MgLi3 (space group P63/mmc) by DFT-PBEsol => min. optical phonon freq. at Γ (imag. as negative) 87.89 1/cm
cubic AuCu2In (space group F-43m), at 8 GPa by SevenNet-l3i5 (machine-learned potential) => min. optical phonon freq. at Γ (imag. as negative) 94.72 1/cm